First-principles data

Crystal; Symmetry; Theory; Magnetic moment [μB/atom]
tetragonal CaMn(SeO₄)₂; I4̄m2; r2SCAN+U; 0.00
tetragonal MnPd₉Zn₂; P4/mmm; r2SCAN meta-GGA; 0.00
monoclinic CuGeTeO₆; C2/c; r2SCAN+U; 0.00
monoclinic NaEu₂Te₃; C2/c; r2SCAN+rVV10; 2.17
cubic Fr₂RbFeF₆; Fm3̄m; r2SCAN+U; 0.50
rhombohedral Ag₂NiCr₃Se₈; R3̄m; r2SCAN meta-GGA; 0.60
tetragonal Cs₂MnCl₂F₂; I4/mmm; r2SCAN+U+rVV10; 0.00
monoclinic Ti₈Ge₂Sb; C2/m; r2SCAN meta-GGA; 0.00
In2CrS4; Imma; r2SCAN meta-GGA; 0.00
tetragonal K₂NbF₆; P4₂/mnm; r2SCAN meta-GGA; 0.11
NaCuUSe4; P21/m; r2SCAN meta-GGA; 0.00
triclinic NiRu₄Ir₇; P1̄; r2SCAN meta-GGA; 0.00
Li2NiW2O8; P-1; r2SCAN+U; 0.00
HfCoRhPt; Pmmm; r2SCAN meta-GGA; 0.43
hexagonal VCr₂B₆; P6/mmm; r2SCAN meta-GGA; 0.00
tetragonal Y₅IrIn₄; P4/mmm; r2SCAN meta-GGA; 0.02
BaPd2F11; I4/mcm; r2SCAN meta-GGA; 0.07
monoclinic Tl₂Mn₂TiSe₄; C2/m; r2SCAN meta-GGA; 0.00
orthorhombic MnGaSn₂S₅; Cmc2₁; r2SCAN+rVV10; 0.00
tetragonal Fe₂NiP; I4̄; r2SCAN meta-GGA; 1.23
trigonal K₃PdPu₂O₉; P3̄m1; r2SCAN meta-GGA; 0.33
cubic Hg₆TiP₄Cl₇; Pa3̄; r2SCAN meta-GGA; 0.00
hexagonal La₃In; P6₃/mmc; r2SCAN meta-GGA; 0.17
triclinic MnCl₃; P1̄; r2SCAN+U+rVV10; 0.00
monoclinic CoScCl₆; C2; r2SCAN+U+rVV10; 0.00
monoclinic KGdCuO₃; C2/m; r2SCAN meta-GGA; 0.00
Sr2CuO2F2; I4/mmm; r2SCAN+U; 0.00
Cs2CrH5; P4/mmm; r2SCAN meta-GGA; 0.00
orthorhombic Ba₃In₂OsO₉; Immm; r2SCAN meta-GGA; 0.13
tetragonal CrNi₉Si₂; P4/mmm; r2SCAN meta-GGA; 0.16
monoclinic Fr₅USe₅; C2/m; r2SCAN+rVV10; 0.00
orthorhombic Ca₂Co₂Rh₂IrB₄; Fmmm; r2SCAN meta-GGA; 0.00